Simulation summary

ordered In₀.₇₅Ga₀.₂₅Se in R3m, point defect V_{Se}[0] (site 3 of 4), 32-atom host supercell, chemical potentials taken from the elemental phases; PBEsol+D3 (remark: doubtful: it includes the strain energy of another functional's geometry); E_form: 2.8 eV
molybdenum bromide MoBr₃ in Pmmn, point defect V_{Br}[0] (site 3 of 4), 32-atom supercell, Br-rich conditions; PET-OMat-S (machine-learned potential) (remark: doubtful: it includes the strain energy of another functional's geometry); E_form: 2.7 eV
InAl₅N₅P in Cm, point defect Liᵢ[0], 36-atom host supercell, chemical potentials taken from the elemental phases; GGA-PBEsol; E_form: 1.1 eV
Sc-Pd-Zn compound Sc₅Pd₄Zn in P4/mmm, point defect V_{Pd}[0] (site 2 of 2), 40-atom host supercell, chemical potentials taken from the elemental phases; DFT-LDA (remark: doubtful: it includes the strain energy of another functional's geometry); E_form: 2.5 eV